DFT results

orthorhombic Ba2 K1 Ni3 O6 (Fmmm); PBE+U; unit-cell edge length a: 8.624 Å; b: 11.18 Å; c lattice constant: 15.16 Å